{"formula": "InGaZnO4 in a low-density amorphous state at 5.24 g/cm³", "case": "O atom (bonded to 1 In and 2 Ga; 2.84 Å from the defect) at interstitial H (charge -1; as H on metal; nearest metals Ga at 1.6 Å, Ga at 2.5 Å, In at 2.7 Å, Ga at 3.2 Å and Ga at 3.8 Å)", "xc": "HSE06 on r2SCAN geometries", "remark": "such values missed their lab check; a learned potential made the glass; usually not the lowest form at this charge", "¹⁷O NMR quadrupolar coupling parameter C_Q [MHz]": 5.40}